DFT results

Calculations on the reaction HfCl4 → HfCl3* + Cl* at a full inhibitor layer of aniline (bound by aniline → C6H6N* + ½ H2; 4.3 per nm²) on clean NiAl(110) surface (0.92 nm² surface unit cell) with rev-vdW-DF2//r²SCAN+rVV10 (remark: not checked against measurements; the inhibitors move aside, over an unknown barrier) yield a reaction energy to the adsorbed products, relative to the separated reactants of 0.46 eV. Calculations on the initial uptake of RuO4 after the inhibitor benzotriazole (100 Pa; a layer with a one-molecule gap in each cell wherever it stays) on bare Cu(111) versus methylated amorphous SiO2 (a model of SiOCH), with 2.8 Si-CH3 and 1.4 OH per nm² (precursor at 10 Pa) with transition-state theory on optB88-vdW//r²SCAN+rVV10 (no better than guessing on published processes) (remark: r2SCAN+rVV10 missed its lab check on sticking probabilities; first steps on ideal surfaces, not a film's selectivity; one patch of a glass that a learned potential made; the slab may have a lower form; this approach missed its lab check on selectivity; uptake on Cu(111) is rough; uptake on SiOCH may be too low) yield a log10 of the relative uptake rate on Cu(111) versus SiOCH at 150 °C of 11.8, a log10 of the relative uptake rate on Cu(111) versus SiOCH at 250 °C of 9.9 and a log10 of the relative uptake rate on Cu(111) versus SiOCH at 350 °C of 8.5. With ωB97M-V/SMD//B3LYP-D4 with no outer waters, we obtain for Ce(HO2)(OH)(H2O)5⁺ (aq) (distorted dodecahedral, doublet, ligand bound by 1 O and 1 OH, protonated at coordinated O; ligand, in any protonation state: peroxide) an IAO partial charge of Ce of 1.32 e, a total IAO charge on coordinated HO2 of -0.56 e, an average IAO charge per water ligand of 0.15 e, a hydroxide ligand IAO charge of -0.51 e, a highest IAO charge on any H atom of 0.428 e and an integrated spin density on Ce of 1.01. Calculations on an O atom (bonded to 1 In and 2 Ga; 3.97 Å from the defect) at interstitial H (charge -1; as a hydroxyl; nearest metals Zn at 2.6 Å, In at 2.8 Å, In at 2.8 Å, Zn at 2.9 Å and Zn at 3.1 Å) in low-density amorphous InGaZnO4 (4.75 g/cm³) with LAK on r²SCAN geometries (remark: such values missed their lab check; a learned potential made the glass; it may ionize in a larger cell; metals trap two of the electrons, and in HSE06 such forms are almost never as stable as charge +1) yield a ¹⁷O QCC (C_Q) of 4.96 MHz. With ωB97X-D3(BJ), we obtain for gaseous MoO(OSiH3)Cl3 a dipole moment of 2.91 D. Calculations on gaseous SnCl3(SMe) (name: trichloro(methanethiolato)tin) with r²SCAN-D4//ωB97X-D3(BJ) (remark: not checked against measurements) yield a VIE of 9.65 eV, an adiabatic ionisation energy of 9.20 eV, a vertical electron affinity of 0.97 eV, an EA_ad of 2.25 eV and an anion VDE of 3.36 eV. With scalar-relativistic r²SCAN, we obtain for a neutral Y atom interacting with a neutral Au atom in vacuum (lowest-lying state found, measured from the free-atom dissociation limit) (remark: not checked against measurements) a V(r = 1.4 Å) of 40.21 eV, a V(r = 1.5 Å) of 25.42 eV, a V(r = 1.6 Å) of 15.67 eV, a V(r = 1.8 Å) of 4.973 eV, a V(r = 2 Å) of -0.026 eV and a V(r = 2.2 Å) of -2.271 eV. Calculations on Mo(CO)6 on clean Ni(111) (undissociated, 1.20 molecules/nm²) with r²SCAN+rVV10 (remark: at best metastable, as a reacted form is lower in r2SCAN+rVV10) yield a shortest interfacial C-Ni bond, adsorbate C to substrate Ni of 1.80 Å, a shortest interfacial O-Ni bond, adsorbate O to substrate Ni of 2.15 Å, a largest change in Mo-C bond length on adsorption of 0.202 Å and a largest change in C-O bond length on adsorption of 0.061 Å.